Simulation summary

tetragonal Cd2GaLiS4 (No. 121) by LDA -> hole mass (harmonic mean over directions) 0.434 m_e, shear modulus (Hill average) 19.53 GPa, Young's modulus (Hill average) 52.46 GPa, elastic constant C11 71.46 GPa, elastic constant C12 44.78 GPa
Ag2CoSnS4 (I-42m), +1.6% biaxial strain in the (100) plane, other dimensions held by SevenNet-l3i5 (machine-learned potential) -> highest zone-centre vibration of the computed cell 269.7 cm⁻¹, energy relative to the unstrained cell 3.818 meV/atom, mean in-plane stress, positive in tension 1.627 GPa
tetragonal AgC2Cs (No. 131) by PET-MAD-S 1.6 (machine-learned potential) -> volume 30.5 Å³/atom
tetragonal Mn2P (dimanganese phosphide) (No. 140), [001], [110] shear strain component = +2.4% by r2SCAN (remark: without LO-TO splitting) -> top optical phonon 504 cm-1
cubic AuGaHgY (No. 216), at the lattice parameters of MgYAuGa by r2SCAN -> mean distance to the nearest neighbour 2.979 Å, mean distance from the Hg site to its 8 nearest neighbours 2.979 Å
orthorhombic ordered Ga1.5Al0.5AsBi (No. 25) by PET-OMat-S (machine-learned potential) -> energy of formation -0.10 eV/atom
hexagonal AlAu (No. 187) by r2SCAN (remark: without LO-TO splitting) -> top optical phonon 236 cm-1
orthorhombic GeO8Ti3 (No. 21) by LDA+U (remark: doubtful: it includes the strain energy of another functional's geometry) -> energy of mixing from TiO2 and GeO2 in the I41/amd structure 9.262 meV/atom